First-principles data

- Hg₄ZnMgSe₆ (Cm): LC-ωPBE (remark: doubtful: it includes the strain energy of another functional's geometry) formation energy referenced to the Imm2 phases of MgHg₂Se₃ and ZnHg₂Se₃ 1.169 meV/atom